Simulation summary

zinc-blende gallium phosphide (space group F4̄3m, no. 216), Tc-on-Ga substitution, charge -1, spin 1/2, about C3v symmetry, nucleus: P with 4 Ga at 2.35 to 2.37 Å, 6.02 Å from the atom with the most spin, mean of 3 alike / PBEsol on HSE06 geometries (remark: the isotropic part lacks core polarization; in a test radical the isotropic part was over 25% off the all-electron value) / isotropic ³¹P hyperfine coupling a: 102 MHz / axial ³¹P hyperfine coupling b (A∥ = a + 2b): 5.27 MHz